Calculations on Al-terminated L12 Al3Sc(100) with one adsorbed F atom per cell (surface unit cell of area 134 Å²) with r²SCAN yield a mean Al-F bond length at the interface with the substrate, added-atom bonds only of 1.88 Å.
Calculations on a (111)-oriented CsCl-type NiAl surface ending in a layer of Al and carrying one F adatom per simulation cell (surface unit cell of area 128 Å²) with r²SCAN yield a mean Al-F bond length at the interface with the substrate, added-atom bonds only of 1.66 Å.
Calculations on D019 Al3Y(0001) with one adsorbed F atom per cell (137 Å² surface cell) with r²SCAN yield a mean Al-F bond length at the interface with the substrate, added-atom bonds only of 1.80 Å and a mean Y-F bond length at the interface with the substrate, added-atom bonds only of 2.26 Å.